r²SCAN predicts that BaNb2O6 (Pbam) (remark: doubtful) has a hole mass (harmonic mean over directions) of 1.882 m_e.
AK13 predicts that GeMg2O8Sn2 (#5) (remark: doubtful) has a hole mass (harmonic mean over directions) of 3.150 m_e.
GGA-PBEsol gives BeCd3Se3Te (#160) a hole mass (harmonic mean over directions) of 0.281 m_e, a shear modulus (Hill average) of 19.48 GPa, a Young's modulus (Hill average) of 52.16 GPa, a highest zone-centre vibration of the computed cell of 426.6 cm⁻¹, an energy of mixing from BeCd3Se4 and BeCd3Te4 in the P-43m structure of 12.34 meV/atom and a Poisson's ratio (Hill average) of 0.339.
PBEsol+D3(BJ) gives LuAlH4F2 (I4/mmm) (remark: doubtful) a hole mass (harmonic mean over directions) of 0.642 m_e.
r²SCAN predicts that HgMg2S4Zn (#156) has a hole mass (harmonic mean over directions) of 0.507 m_e.
DFT-LDA predicts that AgHgLiS3SnTe (#1) (remark: doubtful: the gap is so narrow that the bands may be inverted) has a hole mass (harmonic mean over directions) of 0.175 m_e.
r2SCAN+rVV10 predicts that CsI2Li (#129) has a hole mass (harmonic mean over directions) of 0.671 m_e.
HISS gives BiGaO3 (#148) (remark: doubtful) a hole mass (harmonic mean over directions) of 1.376 m_e.